crystal; space group; system; functional; remark; result
AlB4N5; No. 44; at p = 6 GPa; r2SCAN; -; "distance from Al to its farthest first-shell neighbor 1.820 Å; relative change in volume ΔV/V0 -1.718 %"
ordered ZnGa1.5Al0.5O4; No. 166; under biaxial strain of -1.5% in the (0001) plane; DD-RSH-CAM; -; calculated lowest direct band-gap energy E_dir 6.787 eV
Ba3MgN2O; No. 123; -; HLE17; -; calculated lowest direct band-gap energy E_dir 0.691 eV
Sr3BeN2O; P4/mmm; -; rSCAN; -; cell volume per atom 17.2 Å³ per atom
AuInZr4; No. 10; -; HSE06; -; cell volume per atom 21.6 Å³ per atom
ordered MgS0.75Te0.25; No. 160; -; PET-OMAD-S (machine-learned potential); -; formation energy -1.23 eV atom⁻¹
RbBaP; F-43m; -; r2SCAN; doubtful; hole conductivity effective mass (directional harmonic mean) 1.270 m_0
BaFeSeO6; P312; -; PBE0; -; calculated band gap 3.89 eV